crystal & case & method & remark & log10 of the reaction probability per collision from the gas (300 °C, if the layer doesn't block it) \\
\hline
reaction Rh(EtCp)(chd)* → Rh(cyclo[C(CHCH3)CHCHCHCH])(chd)* + H* on Rh(111) precovered with 5.7 NH per nm² & 1.57 nm² cell, chd: 1,3-cyclohexadiene & harmonic transition-state theory on rev-vdW-DF2 & this method missed its lab check on clean surfaces' barriers; the barrier may be too high, as the path starts above the reactants' lowest state; any barrier to entering the layer is left out; may be too fast, as any rise to the separated fragments isn't counted & -5.9 \\
HI* dissociation into H* and I* on CH$_{2}$CHCHCH$_{2}$-covered Mo(110) (CH$_{2}$CHCHCH$_{2}$ coverage 1.8 nm⁻²) & surface cell area 1.12 nm² & harmonic transition-state theory on RPBE//rev-vdW-DF2 & the layer has a lower arrangement that the search missed; any barrier to entering the layer is left out; the saddle is mainly another motion than the bond's breaking & -2.2 \\
reaction Ru(CH2CHCHCH2)(PhEt)* → Ru(CH2CHCHCH2)* + PhEt* on Ru(0001) precovered with 5.0 O per nm² & 1.59 nm² cell, PhEt: ethylbenzene & harmonic transition-state theory on r2SCAN+rVV10//rev-vdW-DF2 & the same calculation in rev-vdW-DF2 missed its lab check on clean surfaces' barriers; may be too fast, as any rise to the separated fragments isn't counted & 0.0 \\